First-principles data

## BeZnSe₂ [R3m], +3% uniaxial strain along [0001], other dimensions held
HSE06+BSE results
refractive index at 589 nm including excitonic effects: 2.756

## Pb₄SiGe₃ [R3m]
DFT-r2SCAN results
E_f: 0.3 eV atom⁻¹